Relaxed structures from a DFT study of W on Si's site at the Frank partial of interstitial type in Si (Fd-3m)

They can include metastable forms and reference structures, such as a clean host or a free molecule. Learned potentials proposed many of the starting structures, and made any amorphous part.

The defect in the dipole's cell (Si623W), relaxed in r2SCAN:
624
Lattice="20.0514 -20.3168 -0.0005 20.2121 20.3168 -0.0013 0 0 15.3992" pbc="T T T"
Si 25.359 -12.394 0.017
Si 18.652 -9.757 0.019
Si 14.127 -9.152 0.008
Si 20.902 -9.009 0.036
Si 14.143 -6.763 0.044
Si 25.572 6.794 0.036
Si 18.802 9.02 0.035
Si 25.586 9.187 0.001
Si 21.05 9.772 0.015
Si 14.336 12.398 0.021
Si 25.374 -10.051 0.051
Si 27.659 -9.526 0.091
Si 27.654 -7.144 0.102
Si 20.931 -6.658 0.069
Si 29.914 -6.56 0.106
Si 23.212 -5.973 0.085
Si 16.378 -5.893 0.064
Si 29.933 -4.159 0.144
Si 23.265 -3.598 0.113
Si 16.393 -3.514 0.112
Si 25.558 -2.91 0.131
Si 11.804 -2.809 0.12
Si 18.674 -2.735 0.116
Si 21.056 2.75 0.112
Si 27.981 2.898 0.071
Si 23.336 3.528 0.1
Si 16.459 3.603 0.13
Si 23.34 5.91 0.056
Si 16.501 5.979 0.092
Si 9.78 6.559 0.126
Si 18.78 6.669 0.071
Si 12.044 7.14 0.111
Si 12.04 9.522 0.093
Si 14.324 10.054 0.054
Si 25.783 -0.499 0.172
Si 18.733 -0.364 0.178
Si 21.015 0.377 0.169
Si 14.172 2.894 0.16
Si 9.759 4.163 0.173
Si 14.182 0.473 0.273
Si 11.919 -0.294 0.426
W 28.18 0.379 0.377
Si 8.296 -1.335 1.477
Si 6.008 -1.133 1.605
Si 33.655 1.155 1.646
Si 31.351 1.383 1.622
Si 33.697 -1.11 1.683
Si 5.948 1.128 1.661
Si 3.837 1.957 1.749
Si 22.078 18.352 1.742
Si 19.735 -19.145 1.766
Si 17.556 -15.994 1.85
Si 6.386 -4.762 1.845
Si 8.505 -3.63 1.843
Si 35.815 -1.937 1.758
Si 37.798 1.981 1.754
Si 22.128 16.011 1.84
Si 19.93 19.16 1.764
Si 24.117 -16.061 1.875
Si 19.752 -15.203 1.864
Si 26.444 -13.252 1.942
Si 13.087 -13.195 1.881
Si 19.755 -12.871 1.903
Si 15.27 -12.224 1.898
Si 21.99 -12.144 1.921
Si 15.28 -9.866 1.931
Si 10.815 -9.564 1.898
Si 17.509 -9.012 1.948
Si 10.86 -7.186 1.892
Si 33.328 -4.737 1.908
Si 35.619 -4.241 1.878
Si 31.188 3.689 1.876
Si 6.362 4.739 1.9
Si 33.314 4.796 1.86
Si 28.85 7.232 1.895
Si 22.2 9.031 1.942
Si 28.891 9.608 1.898
Si 24.427 9.894 1.923
Si 17.706 12.155 1.92
Si 24.433 12.251 1.888
Si 19.94 12.885 1.899
Si 26.616 13.229 1.869
Si 13.252 13.255 1.945
Si 19.934 15.217 1.86
Si 28.742 -10.442 2.021
Si 22.014 -9.809 1.958
Si 24.29 -9.183 1.978
Si 31 -7.492 2.023
Si 24.315 -6.819 2.009
Si 17.53 -6.649 1.984
Si 26.596 -6.205 2.032
Si 12.983 -6.026 1.972
Si 19.795 -5.875 1.998
Si 12.974 -3.591 2.034
Si 19.836 -3.509 2.033
Si 22.131 -2.78 2.04
Si 15.236 -2.734 2.043
Si 24.513 2.748 2.018
Si 19.898 3.528 2.033
Si 26.761 3.626 2.005
Si 19.925 5.892 1.997
Si 26.733 6.064 1.966
Si 13.111 6.205 2.039
Si 22.188 6.668 1.977
Si 15.392 6.825 2.014
Si 8.696 7.495 2.035
Si 15.413 9.188 1.98
Si 17.687 9.819 1.957
Si 10.956 10.444 2.018
Si 26.639 -3.799 2.059
Si 28.916 -3.169 2.116
Si 22.22 -0.402 2.066
Si 24.536 0.347 2.072
Si 17.587 0.422 2.108
Si 17.608 2.798 2.055
Si 10.794 3.155 2.132
Si 13.074 3.799 2.075
Si 15.317 -0.339 2.169
Si 10.876 0.718 2.426
Si 28.929 -0.724 2.47
Si 8.822 -0.066 3.34
Si 30.921 0.041 3.48
Si 5.029 -1.923 3.552
Si 7.146 1.597 3.583
Si 34.644 1.943 3.589
Si 20.748 -18.342 3.696
Si 32.601 -1.594 3.654
Si 2.872 -1.156 3.658
Si 36.826 -1.142 3.684
Si 2.835 1.156 3.675
Si 36.799 1.171 3.672
Si 18.916 18.357 3.693
Si 20.828 -16 3.785
Si 23.046 -15.263 3.803
Si 16.469 -15.225 3.783
Si 16.435 -12.903 3.819
Si 23.079 -12.95 3.843
Si 18.647 -12.096 3.832
Si 11.961 -10.223 3.825
Si 9.711 -6.533 3.807
Si 5.181 -4.212 3.761
Si 9.729 -4.144 3.791
Si 32.26 -3.875 3.834
Si 7.445 3.881 3.821
Si 29.965 4.192 3.815
Si 34.513 4.235 3.776
Si 29.99 6.578 3.818
Si 32.128 7.73 3.809
Si 27.743 10.261 3.822
Si 21.052 12.113 3.826
Si 27.786 12.624 3.8
Si 23.264 12.925 3.809
Si 16.615 12.959 3.842
Si 23.225 15.246 3.771
Si 16.643 15.274 3.803
Si 18.858 16.014 3.781
Si 25.359 -12.393 3.868
Si 25.376 -10.05 3.901
Si 18.655 -9.755 3.869
Si 27.662 -9.523 3.943
Si 14.122 -9.159 3.858
Si 20.903 -9.006 3.885
Si 14.141 -6.767 3.893
Si 20.932 -6.655 3.92
Si 23.211 -5.966 3.935
Si 16.378 -5.894 3.913
Si 23.342 3.525 3.937
Si 23.342 5.909 3.902
Si 16.501 5.979 3.94
Si 18.78 6.669 3.918
Si 25.571 6.797 3.886
Si 18.802 9.02 3.884
Si 25.584 9.19 3.852
Si 12.04 9.523 3.941
Si 21.05 9.772 3.863
Si 14.325 10.053 3.904
Si 14.338 12.396 3.87
Si 27.661 -7.141 3.954
Si 29.926 -6.563 3.967
Si 29.947 -4.167 4.011
Si 23.263 -3.588 3.967
Si 16.395 -3.514 3.959
Si 25.55 -2.875 3.988
Si 11.804 -2.81 3.969
Si 18.677 -2.735 3.961
Si 18.75 -0.363 4.012
Si 21.043 0.377 3.991
Si 21.061 2.75 3.956
Si 27.904 2.844 3.959
Si 14.171 2.893 4.008
Si 16.459 3.603 3.977
Si 9.759 4.162 4.023
Si 9.779 6.559 3.975
Si 12.044 7.14 3.96
Si 25.563 -0.449 4.083
Si 14.18 0.473 4.119
Si 11.918 -0.294 4.273
Si 27.818 0.328 4.265
Si 8.292 -1.335 5.328
Si 31.418 1.355 5.412
Si 6.003 -1.133 5.457
Si 5.943 1.128 5.514
Si 33.699 1.151 5.511
Si 19.734 -19.146 5.619
Si 35.872 -1.95 5.631
Si 33.774 -1.11 5.581
Si 3.831 1.955 5.603
Si 37.799 1.981 5.612
Si 22.077 18.353 5.593
Si 19.928 19.16 5.617
Si 24.115 -16.063 5.725
Si 17.559 -15.994 5.703
Si 19.755 -15.203 5.716
Si 13.085 -13.202 5.73
Si 15.268 -12.228 5.748
Si 10.813 -9.567 5.748
Si 10.86 -7.189 5.741
Si 6.385 -4.76 5.696
Si 35.631 -4.249 5.731
Si 8.504 -3.629 5.693
Si 31.194 3.658 5.708
Si 6.36 4.738 5.749
Si 33.311 4.788 5.709
Si 28.84 7.227 5.749
Si 28.889 9.604 5.748
Si 24.431 12.254 5.738
Si 19.94 12.885 5.748
Si 26.614 13.231 5.72
Si 19.936 15.216 5.71
Si 22.128 16.012 5.69
Si 26.443 -13.254 5.792
Si 19.756 -12.872 5.754
Si 21.99 -12.144 5.771
Si 15.278 -9.87 5.78
Si 22.014 -9.808 5.807
Si 24.29 -9.182 5.827
Si 17.506 -9.015 5.797
Si 17.525 -6.654 5.834
Si 12.983 -6.028 5.821
Si 19.788 -5.879 5.848
Si 33.338 -4.739 5.757
Si 19.923 5.892 5.844
Si 26.722 6.057 5.817
Si 22.185 6.669 5.823
Si 22.199 9.032 5.79
Si 15.414 9.187 5.83
Si 17.688 9.818 5.806
Si 24.424 9.897 5.772
Si 17.707 12.154 5.769
Si 13.258 13.253 5.797
Si 28.743 -10.445 5.87
Si 31.007 -7.5 5.877
Si 24.314 -6.818 5.857
Si 26.594 -6.199 5.879
Si 26.633 -3.79 5.906
Si 12.974 -3.591 5.882
Si 19.823 -3.516 5.884
Si 22.111 -2.785 5.893
Si 15.236 -2.734 5.891
Si 22.145 -0.408 5.943
Si 17.588 0.422 5.945
Si 17.606 2.798 5.901
Si 24.479 2.751 5.88
Si 19.895 3.528 5.876
Si 26.733 3.619 5.871
Si 13.075 3.797 5.924
Si 13.113 6.204 5.887
Si 15.393 6.823 5.863
Si 8.696 7.493 5.885
Si 10.959 10.438 5.87
Si 28.91 -3.143 5.961
Si 15.318 -0.339 6.011
Si 24.412 0.353 5.979
Si 10.795 3.155 5.982
Si 28.836 -0.7 6.262
Si 10.879 0.717 6.275
Si 8.825 -0.065 7.188
Si 30.86 0.072 7.255
Si 5.022 -1.921 7.405
Si 7.148 1.597 7.431
Si 32.54 -1.587 7.477
Si 2.863 -1.157 7.514
Si 2.826 1.156 7.53
Si 36.805 1.171 7.537
Si 34.653 1.943 7.459
Si 20.737 -18.344 7.556
Si 20.827 -16.002 7.637
Si 16.466 -15.226 7.634
Si 5.179 -4.21 7.611
Si 9.73 -4.144 7.64
Si 36.852 -1.142 7.557
Si 29.968 4.172 7.65
Si 34.511 4.235 7.627
Si 27.786 12.623 7.65
Si 23.223 15.248 7.622
Si 18.862 16.012 7.634
Si 18.934 18.355 7.558
Si 23.045 -15.265 7.653
Si 23.078 -12.951 7.693
Si 16.433 -12.904 7.669
Si 25.358 -12.395 7.717
Si 18.645 -12.098 7.682
Si 11.959 -10.228 7.673
Si 25.375 -10.052 7.75
Si 18.652 -9.757 7.719
Si 14.12 -9.162 7.707
Si 20.901 -9.01 7.735
Si 14.138 -6.77 7.743
Si 9.711 -6.534 7.656
Si 32.255 -3.877 7.675
Si 7.445 3.881 7.67
Si 29.991 6.564 7.661
Si 25.561 6.8 7.733
Si 32.125 7.724 7.656
Si 18.802 9.02 7.734
Si 25.58 9.191 7.7
Si 21.05 9.771 7.714
Si 27.742 10.259 7.672
Si 21.051 12.113 7.678
Si 14.342 12.393 7.72
Si 23.262 12.927 7.66
Si 16.62 12.956 7.695
Si 16.649 15.269 7.657
Si 27.66 -9.525 7.79
Si 27.657 -7.143 7.799
Si 20.926 -6.659 7.769
Si 29.921 -6.562 7.811
Si 23.205 -5.971 7.784
Si 16.373 -5.898 7.763
Si 29.941 -4.164 7.846
Si 23.247 -3.595 7.816
Si 16.388 -3.518 7.809
Si 25.532 -2.886 7.836
Si 11.805 -2.81 7.818
Si 18.666 -2.738 7.812
Si 21.038 2.752 7.809
Si 27.896 2.835 7.807
Si 23.314 3.535 7.794
Si 16.461 3.601 7.827
Si 23.33 5.916 7.755
Si 16.502 5.978 7.791
Si 9.78 6.557 7.824
Si 18.781 6.668 7.768
Si 12.045 7.135 7.809
Si 12.044 9.515 7.789
Si 14.327 10.05 7.754
Si 25.522 -0.462 7.939
Si 18.71 -0.365 7.868
Si 20.979 0.379 7.852
Si 14.173 2.893 7.858
Si 9.759 4.161 7.872
Si 14.187 0.472 7.968
Si 11.922 -0.294 8.122
Si 27.779 0.312 8.094
Si 8.296 -1.335 9.175
Si 31.362 1.342 9.249
Si 6.007 -1.133 9.304
Si 33.722 -1.116 9.415
Si 5.947 1.128 9.362
Si 33.651 1.145 9.352
Si 19.723 -19.146 9.484
Si 6.385 -4.76 9.544
Si 8.505 -3.629 9.542
Si 35.833 -1.945 9.473
Si 3.836 1.955 9.451
Si 37.784 1.977 9.482
Si 22.128 16.011 9.544
Si 22.074 18.353 9.455
Si 19.924 19.159 9.487
Si 24.116 -16.062 9.575
Si 17.555 -15.997 9.556
Si 19.751 -15.205 9.567
Si 26.443 -13.255 9.641
Si 13.082 -13.206 9.578
Si 19.753 -12.874 9.604
Si 15.265 -12.23 9.597
Si 21.988 -12.147 9.621
Si 15.275 -9.873 9.629
Si 10.812 -9.569 9.596
Si 17.504 -9.018 9.647
Si 10.859 -7.19 9.59
Si 33.337 -4.74 9.599
Si 35.628 -4.248 9.577
Si 31.187 3.65 9.554
Si 6.361 4.737 9.599
Si 33.305 4.784 9.559
Si 28.843 7.217 9.594
Si 22.198 9.033 9.643
Si 28.89 9.597 9.594
Si 24.422 9.899 9.621
Si 17.707 12.153 9.623
Si 24.43 12.255 9.587
Si 19.94 12.884 9.601
Si 26.614 13.232 9.568
Si 13.256 13.252 9.643
Si 19.935 15.216 9.564
Si 28.743 -10.448 9.717
Si 22.011 -9.812 9.657
Si 24.286 -9.187 9.676
Si 31.007 -7.51 9.714
Si 24.307 -6.825 9.705
Si 17.521 -6.657 9.684
Si 26.588 -6.211 9.725
Si 12.982 -6.029 9.671
Si 19.783 -5.883 9.697
Si 26.619 -3.805 9.748
Si 12.973 -3.592 9.733
Si 19.814 -3.52 9.734
Si 22.099 -2.79 9.743
Si 15.235 -2.735 9.743
Si 24.46 2.754 9.726
Si 19.892 3.529 9.736
Si 26.714 3.627 9.708
Si 19.921 5.893 9.698
Si 26.716 6.063 9.659
Si 13.113 6.204 9.739
Si 22.183 6.669 9.68
Si 15.394 6.823 9.714
Si 8.696 7.491 9.733
Si 15.414 9.187 9.681
Si 17.689 9.817 9.658
Si 10.96 10.431 9.715
Si 28.895 -3.164 9.795
Si 22.1 -0.412 9.783
Si 17.581 0.422 9.81
Si 24.347 0.357 9.808
Si 17.604 2.798 9.757
Si 10.796 3.154 9.832
Si 13.076 3.797 9.775
Si 15.313 -0.34 9.869
Si 28.812 -0.72 10.076
Si 10.881 0.717 10.124
Si 8.827 -0.066 11.037
Si 30.813 0.057 11.113
Si 5.033 -1.923 11.254
Si 32.508 -1.59 11.329
Si 7.151 1.597 11.28
Si 34.582 1.926 11.324
Si 20.75 -18.343 11.403
Si 2.878 -1.156 11.363
Si 36.795 -1.145 11.416
Si 2.837 1.156 11.378
Si 36.752 1.169 11.394
Si 18.892 18.358 11.413
Si 20.828 -16.001 11.487
Si 23.046 -15.265 11.503
Si 16.457 -15.232 11.484
Si 23.078 -12.952 11.542
Si 16.428 -12.909 11.518
Si 18.641 -12.102 11.532
Si 11.959 -10.227 11.523
Si 9.711 -6.533 11.505
Si 5.182 -4.212 11.461
Si 9.73 -4.144 11.489
Si 32.253 -3.885 11.518
Si 7.446 3.881 11.52
Si 29.967 4.163 11.497
Si 34.499 4.225 11.478
Si 29.993 6.56 11.51
Si 32.124 7.725 11.504
Si 25.581 9.194 11.548
Si 27.743 10.261 11.517
Si 21.053 12.113 11.529
Si 27.787 12.624 11.496
Si 23.264 12.924 11.511
Si 16.614 12.959 11.546
Si 23.226 15.246 11.473
Si 16.641 15.274 11.508
Si 18.855 16.013 11.485
Si 25.358 -12.397 11.566
Si 25.373 -10.055 11.599
Si 18.649 -9.761 11.568
Si 27.658 -9.534 11.638
Si 14.12 -9.162 11.557
Si 20.898 -9.014 11.585
Si 27.655 -7.155 11.643
Si 14.139 -6.769 11.593
Si 20.922 -6.663 11.619
Si 29.922 -6.591 11.648
Si 23.2 -5.978 11.632
Si 16.374 -5.897 11.614
Si 27.871 2.852 11.638
Si 23.335 5.912 11.609
Si 16.501 5.978 11.642
Si 18.78 6.668 11.621
Si 25.563 6.804 11.581
Si 18.802 9.02 11.586
Si 12.041 9.519 11.641
Si 21.05 9.772 11.566
Si 14.325 10.053 11.604
Si 14.337 12.397 11.572
Si 29.945 -4.206 11.658
Si 23.238 -3.603 11.665
Si 16.389 -3.517 11.661
Si 25.521 -2.9 11.677
Si 11.805 -2.809 11.669
Si 18.668 -2.737 11.666
Si 25.434 -0.479 11.747
Si 18.723 -0.365 11.729
Si 21.001 0.377 11.724
Si 21.048 2.75 11.665
Si 14.171 2.894 11.71
Si 23.328 3.528 11.66
Si 16.459 3.602 11.68
Si 9.76 4.162 11.722
Si 9.78 6.558 11.674
Si 12.045 7.138 11.66
Si 27.644 0.337 11.806
Si 14.182 0.473 11.823
Si 11.92 -0.294 11.974
Si 8.3 -1.335 13.026
Si 6.012 -1.133 13.155
Si 5.952 1.128 13.212
Si 33.57 1.139 13.229
Si 31.253 1.274 13.18
Si 19.728 -19.146 13.32
Si 35.767 -1.935 13.341
Si 33.633 -1.119 13.306
Si 3.841 1.956 13.3
Si 37.789 1.979 13.311
Si 22.079 18.351 13.294
Si 19.93 19.159 13.319
Si 24.117 -16.061 13.425
Si 17.556 -15.996 13.402
Si 19.752 -15.204 13.415
Si 13.076 -13.213 13.426
Si 15.261 -12.234 13.445
Si 10.813 -9.564 13.445
Si 10.859 -7.186 13.439
Si 6.387 -4.762 13.395
Si 35.616 -4.244 13.43
Si 8.506 -3.63 13.392
Si 31.162 3.616 13.411
Si 6.362 4.738 13.449
Si 33.286 4.772 13.403
Si 28.849 7.23 13.441
Si 28.89 9.606 13.44
Si 24.433 12.252 13.439
Si 19.94 12.885 13.45
Si 26.616 13.229 13.419
Si 19.934 15.216 13.412
Si 22.128 16.01 13.392
Si 26.443 -13.254 13.491
Si 19.753 -12.872 13.453
Si 21.989 -12.145 13.47
Si 15.275 -9.874 13.479
Si 22.012 -9.81 13.507
Si 24.29 -9.186 13.526
Si 17.504 -9.018 13.497
Si 17.524 -6.655 13.534
Si 12.983 -6.027 13.521
Si 19.787 -5.881 13.549
Si 33.325 -4.734 13.456
Si 19.923 5.893 13.548
Si 26.724 6.072 13.505
Si 22.185 6.67 13.53
Si 22.199 9.033 13.493
Si 15.413 9.188 13.531
Si 17.687 9.819 13.508
Si 24.426 9.895 13.473
Si 17.706 12.155 13.472
Si 13.249 13.256 13.496
Si 28.742 -10.446 13.569
Si 31 -7.502 13.573
Si 24.311 -6.821 13.553
Si 26.597 -6.219 13.569
Si 26.626 -3.81 13.591
Si 12.973 -3.591 13.584
Si 19.823 -3.517 13.586
Si 28.93 -3.199 13.591
Si 22.112 -2.787 13.598
Si 15.235 -2.734 13.594
Si 24.495 2.735 13.587
Si 17.605 2.798 13.607
Si 19.895 3.529 13.587
Si 26.739 3.641 13.566
Si 13.075 3.798 13.626
Si 13.112 6.205 13.589
Si 15.392 6.825 13.564
Si 8.696 7.492 13.584
Si 10.957 10.437 13.569
Si 22.157 -0.41 13.654
Si 15.315 -0.339 13.72
Si 24.439 0.328 13.715
Si 17.584 0.422 13.663
Si 10.795 3.156 13.682
Si 28.512 -0.784 13.754
Si 10.88 0.719 13.975
Si 8.827 -0.066 14.889
Si 5.03 -1.923 15.101
Si 30.601 0.088 15.116
Si 7.152 1.597 15.131
Si 34.616 1.941 15.135
Si 20.749 -18.342 15.245
Si 32.384 -1.564 15.219
Si 2.874 -1.157 15.208
Si 36.824 -1.142 15.237
Si 2.836 1.156 15.223
Si 36.778 1.171 15.225
Si 18.913 18.356 15.245
Si 20.829 -16 15.335
Si 16.459 -15.227 15.33
Si 5.182 -4.212 15.31
Si 9.731 -4.144 15.34
Si 34.5 4.234 15.318
Si 27.788 12.621 15.348
Si 23.226 15.246 15.321
Si 18.855 16.013 15.332
Si 23.047 -15.263 15.352
Si 16.43 -12.905 15.367
Si 23.079 -12.95 15.392
Si 18.643 -12.098 15.381
Si 11.967 -10.208 15.372
Si 9.711 -6.534 15.356
Si 32.247 -3.874 15.383
Si 7.446 3.882 15.371
Si 30.001 4.253 15.356
Si 30.02 6.615 15.36
Si 32.144 7.752 15.355
Si 27.745 10.257 15.369
Si 21.052 12.113 15.377
Si 23.264 12.924 15.36
Si 16.614 12.96 15.393
Si 16.639 15.275 15.356
